DFT (LDA) gives ordered MoS$_{0.25}$Se$_{1.75}$ in Cm (+1.6% isotropic strain within the (100) plane) an orientationally averaged effective hole mass (harmonic average) of 0.759 mₑ.
PBE+D3(BJ) predicts that ordered W$_{0.5}$Mo$_{0.5}$SeTe in P3m1 (at a pressure of 0.5 GPa) has an orientationally averaged effective hole mass (harmonic average) of 1.015 mₑ.
DFT-PBEsol gives Ga1 O6 Sc3 in R3 (+3% isotropic strain within the (11$\bar{2}$0) plane) (remark: doubtful) an orientationally averaged effective hole mass (harmonic average) of 1.265 mₑ.
DFT-PBE gives Ag1 Bi3 Na2 S6 in C2/m an orientationally averaged effective hole mass (harmonic average) of 0.515 mₑ.
revPBE gives ordered Cd$_{0.2}$Mg$_{0.8}$S in R3m an orientationally averaged effective hole mass (harmonic average) of 0.646 mₑ.
DFT-PBEsol gives Hf2 K1 O6 Sc1 in Amm2 an orientationally averaged effective hole mass (harmonic average) of 1.755 mₑ.
r²SCAN+D3(BJ)-ATM predicts that ordered Na$_{0.5}$Li$_{0.5}$I$_{3}$O$_{8}$ in P$\bar{4}$ (+1.6% isotropic strain within the (100) plane) (remark: doubtful: the cells may differ in a second way, such as a distortion that only some of them made, so their differences needn't come from the stated change) has an orientationally averaged effective hole mass (harmonic average) of 2.788 mₑ.
GFN1-xTB (tight binding) gives anatase titanium dioxide in I4$_{1}$/amd ((100) in-plane biaxial strain of +1.6%, no out-of-plane cell relaxation) (remark: doubtful) an orientationally averaged effective hole mass (harmonic average) of 1.198 mₑ. Experimentally, unstrained TiO2 (anatase, I41/amd) has a hole mass of 0.8 m_e.
DFT-PBEsol predicts that LaSc3O6 in P3m1 (on the lattice of LaY3O6) has an orientationally averaged effective hole mass (harmonic average) of 4.188 mₑ.
DFT-PBEsol predicts that forsterite (Mg2SiO4) in Pnma has an orientationally averaged effective hole mass (harmonic average) of 2.101 mₑ.
DFT-PBE gives HfTiO4 in Pmmm (-0.75% uniaxial strain along [010]) an orientationally averaged effective hole mass (harmonic average) of 2.250 mₑ, a strain energy per atom of 0.884 meV atom⁻¹ and a uniaxial stress σ (positive in tension) of -2.929 GPa.
vdW-DF-C09 gives ordered PbS$_{0.25}$Se$_{0.75}$ in Pmm2 (remark: doubtful) an orientationally averaged effective hole mass (harmonic average) of 0.116 mₑ, an arithmetic mean of the Voigt and Reuss shear moduli of 30.91 GPa, a Hill-averaged Young's modulus of 78.75 GPa and a Poisson's ratio ν$_{H}$ in the Hill approximation of 0.274.
SCAN predicts that AlLuTa2O8 in P2 has an orientationally averaged effective hole mass (harmonic average) of 1.767 mₑ.
PBE+D3(BJ) gives ordered GaSe$_{0.25}$S$_{0.75}$ in P3m1 ((0001) in-plane biaxial strain of +1.6%, no out-of-plane cell relaxation) an orientationally averaged effective hole mass (harmonic average) of 0.331 mₑ, a strain energy per atom of 4.094 meV atom⁻¹ and a ⟨σ$_{∥}$⟩ (tension positive) of 1.978 GPa.
DFT-PBEsol gives ordered Cd$_{0.125}$Hg$_{0.125}$Zn$_{0.75}$S in P3m1 (shear strain of +4.5% between the [11$\bar{2}$0] and [1$\bar{1}$00] directions) an orientationally averaged effective hole mass (harmonic average) of 0.446 mₑ, a strain energy per atom of 3.488 meV atom⁻¹ and a shear stress τ of 1.206 GPa.
DFT-PBE gives Cd3 Ga2 O8 Sn1 in Cm (remark: doubtful) an orientationally averaged effective hole mass (harmonic average) of 1.567 mₑ.